First-principles data

Sc$_2$Cr$_2$CSi$_2$ (No. 12)
functional: r2SCAN-L
mean density of states in a window of roughly ±0.2 eV centred on E$_F$: 0.367 states/eV per atom

germanium disulfide (GeS$_2$) (No. 137), substitutional vanadium on the germanium site, site fraction 1/8
functional: DFT (LDA)
total spin moment per cell: 1 μ_B
max. atomic spin moment m$_s$: 0.829 μ_B

B$_6$C (No. 166), substitutional arsenic on the carbon site, site fraction 1/8
functional: hybrid DFT (HSE06)
remark: doubtful: it includes the strain energy of another functional's geometry
substitutional energy: 0.20 eV

FeTi$_2$Si$_2$ (No. 127), (1 0 0) facet, 6.0 Å thick film
functional: BEEF-vdW
net magnetization: 0.23 μB/atom

ZrNiSi (No. 62), neutral zirconium on the nickel site, 24 atoms per supercell
functional: DFT-PBEsol
mean density of states in a window of roughly ±0.4 eV centred on E$_F$: 0.570 states/eV per atom

Mg2Sc4SnSi3 (Amm2)
functional: PET-OMat-S (machine-learned potential)
polycrystalline shear wave velocity: 3.759 km/s
Θ$_D$ (elastic): 458.0 K

FeCo$_2$Ni (No. 160), (11$\bar{2}$0) facet, 4.9 Å thick film
functional: DFT-PBEsol
calculated band gap: 0.00 eV

CuGeAsSe (No. 160), (11$\bar{2}$0) facet, 7.9 Å thick film
functional: vdW-DF2
ionization potential: 5.12 eV

FeCoNi$_2$ (No. 164), (11$\bar{2}$0) facet, 6.2 Å thick film
functional: DFT (r2SCAN)
surface energy γ: 2.44 J/m^2

cubic perovskite CsVF$_3$, neutral interstitial hydrogen atom, 30-atom supercell, referenced to the pure elements
functional: hybrid DFT (HSE06)
remark: doubtful: it includes the strain energy of another functional's geometry
formation energy: 2.41 eV

MnMo$_{11}$Ru$_4$C$_8$N$_8$ (No. 156)
functional: BLYP
mean density of states in a window of roughly ±0.4 eV centred on E$_F$: 0.566 states/eV per atom

La2OS2, (010) film, about 8 Å thick (on the ordered crystal's own axes), with Se for the outermost S
functional: PBEsol+D3(BJ)
EA: 3.22 eV

Mg$_2$CdS$_2$Se (No. 36)
functional: DFT (r2SCAN)
cell volume per atom: 24.6 A^3/atom

LuCu$_2$O$_4$ (No. 88), neutral lutetium vacancy, 28 atoms per supercell
functional: vdW-DF2
mean density of states in a window of roughly ±0.4 eV centred on E$_F$: 0.334 states/eV per atom
total spin moment per cell: 0.000 μ_B
max. atomic spin moment m$_s$: 0.000 μ_B

Ba$_4$Ti$_3$O$_{10}$ (No. 42), substitutional phosphorus on the oxygen site (site 2 of 4), site fraction 1/20
functional: DFT (r2SCAN)
total spin moment per cell: 1 μ_B
max. atomic spin moment m$_s$: 0.718 μ_B

Au3In2Bi (Cmcm), (010) surface, 3.8 Å film
functional: GAM
vacuum work function: 3.77 eV

KYGeS₄ (P2₁, No. 4), neutral S vacancy (site 1 of 4), 28 atoms per supercell
functional: DFT (r2SCAN)
maximum host-atom displacement: 0.544 Å

TiAuAl (I4mm)
functional: DFT (r2SCAN)
mean density of states in a window of roughly ±0.2 eV centred on E$_F$: 0.498 states/eV per atom
mean magnitude of the group velocity on the Fermi surface: 4.387 10⁵ m/s

Sr$_3$AlO (No. 221), neutral strontium vacancy, 40-atom supercell, referenced to the pure elements
functional: MACE-MPA-0 (machine-learned potential)
formation energy: 1.45 eV

InSeO₃F (P-1, No. 2)
functional: DFT-PBEsol
cell volume per atom: 14.0 A^3/atom

La$_2$Rh$_2$Zn (No. 15), (0 0 1) facet, 7.7 Å thick film
functional: r2SCAN+D3(BJ)
vacuum work function: 3.43 eV

Mg$_3$IrCu (No. 63)
functional: PET-OMAD-S (machine-learned potential)
E$_{form}$: -0.17 eV atom⁻¹

zirconium disulfide (ZrS$_2$) (No. 227), (0 0 1) facet, 10.3 Å thick film
functional: DFT (r2SCAN)
surface energy γ: 0.55 J/m^2

tellurium disulfide (TeS$_2$) (No. 5)
functional: PET-OMat-S+D3(BJ) (machine-learned potential)
remark: doubtful: it relaxed to a cell whose proportions differ from the given one's by over 8%
cell volume per atom: 24.7 A^3/atom

Y$_3$RhAl$_3$Sn$_2$ (No. 189)
functional: SevenNet-0 (machine-learned potential)
bulk modulus B: 70 GPa

Au$_2$Zn$_2$In (No. 139), substitutional lead on the indium site, site fraction 1/5
functional: DFT (r2SCAN)
cell parameter a: 3.762 Å
unit-cell edge length c: 13.14 Å
mean distance between the dopant and its 8 nearest neighbours: 3.151 Å
lattice volume change on a per-atom basis: 1.229 %

TiTa$_5$Pt$_2$ (No. 115)
functional: DFT-PBEsol
second-order elastic constant C$_{33}$: 447.3 GPa
second-order elastic constant C$_{44}$: 86.22 GPa
Poisson's ratio (Voigt–Reuss–Hill average): 0.293
longitudinal sound velocity v$_l$ (polycrystalline): 4.801 km/s
polycrystalline shear wave velocity: 2.598 km/s
Θ$_D$ (elastic): 337.9 K

K$_3$ReH$_6$ (No. 225), substitutional rubidium on the potassium site (6-fold site), site fraction 1/12
functional: LAK
remark: doubtful: it includes the strain energy of another functional's geometry
substitutional energy: 0.18 eV

chromium dinitride (CrN$_2$) (No. 187), neutral interstitial nitrogen, 36 atoms per supercell
functional: DFT (r2SCAN)
total spin moment per cell: 1 μ_B
max. atomic spin moment m$_s$: 0.429 μ_B

LaAuIn$_5$ (No. 123), neutral lanthanum on the indium site (12-fold site), 28 atoms per supercell
functional: DFT (r2SCAN)
mean outward displacement of first-shell atoms from the defect site: 0.023 Å
maximum host-atom displacement: 0.142 Å

Sr$_2$YSbO$_6$ (No. 148), (11$\bar{2}$0) facet, 8.8 Å thick film
functional: DFT (r2SCAN)
ionization potential: 5.89 eV

YBr3, neutral Br-on-Y antisite in a sheet, 32-atom cell
functional: DFT (LDA)
total spin moment per cell: 2 μ_B
max. atomic spin moment m$_s$: 0.707 μ_B